Computed values

1. LaBiS3 [P21/m]: r2SCAN+rVV10 hole band mass in a direction inclined at 11° to [001] 0.71 m₀, m_h* along b 1.3 m₀, effective hole mass along a direction tilted 11° from the normal to the b–c plane 6.2 m₀